δ-SnAu, (0001) in-plane biaxial strain of -1.2% by PBEsol+SOC → density of states within about 0.2 eV of the Fermi level 0.344 states/eV per atom, mean Fermi velocity 11.01 10⁵ m/s
orthorhombic TaTiCSi [Pmm2, orthorhombic], fixed TiVCSi cell by GGA-PBEsol → density of states within about 0.2 eV of the Fermi level 0.586 states/eV per atom
Nb2VAu [P4/mmm] by r²SCAN → density of states within about 0.2 eV of the Fermi level 0.850 states/eV per atom, mean Fermi velocity 3.963 10⁵ m/s, Drude plasma energy (mean over directions) 5.060 eV, Drude plasma energy (in the basal plane) 4.863 eV, Drude plasma energy (along c) 5.433 eV, resistivity times mean free path, ρλ (mean over directions) 9.106 10⁻¹⁶ Ω m²
tetragonal FeYSi [P4/nmm, tetragonal] by r2SCAN+SOC → density of states within about 0.2 eV of the Fermi level 0.751 states/eV per atom
cubic NbTiSrBaO6 [F-43m, cubic] by r²SCAN → density of states within about 0.2 eV of the Fermi level 0.215 states/eV per atom
MgLa2Zn [Fm-3m] by HISS → density of states within about 0.2 eV of the Fermi level 0.833 states/eV per atom, mean Fermi velocity 3.728 10⁵ m/s, shear modulus (Hill average) 23.44 GPa, Young's modulus (Hill average) 58.92 GPa, elastic constant C11 56.26 GPa, elastic constant C12 32.47 GPa
PtNi2Co3 [P4/mmm] by GGA-PBEsol → density of states within about 0.2 eV of the Fermi level 1.298 states/eV per atom, spin polarisation near the Fermi level -74.55 %, shear modulus (Hill average) 119.6 GPa, Young's modulus (Hill average) 307.5 GPa, elastic constant C11 454.0 GPa, elastic constant C12 103.5 GPa
monoclinic Al3GaN3As [Pm, monoclinic] by HSE → density of states within about 0.2 eV of the Fermi level 0.057 states/eV per atom
orthorhombic In3ZnAg4La2 [Amm2, orthorhombic], shear strain of +2.25% between the [100] and [010] directions by HSE12 (remark: doubtful) → density of states within about 0.2 eV of the Fermi level 0.435 states/eV per atom
In2PSb [R3m] by r2SCAN+SOC → density of states within about 0.2 eV of the Fermi level 0.024 states/eV per atom
orthorhombic VHf3N4 [Pmmm, orthorhombic] by HSE → density of states within about 0.2 eV of the Fermi level 0.182 states/eV per atom, spin polarisation near the Fermi level -13.64 %, largest spin moment on one atom 2.104 μB
cubic Mn2MoSi [Fm-3m, cubic] by r²SCAN → density of states within about 0.2 eV of the Fermi level 0.489 states/eV per atom, mean Fermi velocity 2.192 10⁵ m/s, shear modulus (Hill average) 141.3 GPa, Young's modulus (Hill average) 363.9 GPa, elastic constant C11 472.3 GPa, elastic constant C12 191.1 GPa
MgAg2Cu [I4/mmm], +1.2% biaxial strain in the (110) plane by HSE → density of states within about 0.2 eV of the Fermi level 0.250 states/eV per atom, mean Fermi velocity 14.58 10⁵ m/s, energy relative to the unstrained cell 2.319 meV/atom, mean in-plane stress, positive in tension 1.762 GPa
tetragonal Ir2RuW [I-4m2, tetragonal], fixed WRuNi2 cell by revTPSS → density of states within about 0.2 eV of the Fermi level 0.606 states/eV per atom, mean Fermi velocity 5.771 10⁵ m/s
trigonal Nb3TiC2P2 [P3m1, trigonal] by BEEF-vdW → density of states within about 0.2 eV of the Fermi level 0.276 states/eV per atom
orthorhombic Ti2CN [Cmc21, orthorhombic] by HSE (remark: doubtful: the average over energy may be far from the value at the Fermi level itself, and can even change the other way) → density of states within about 0.2 eV of the Fermi level 0.368 states/eV per atom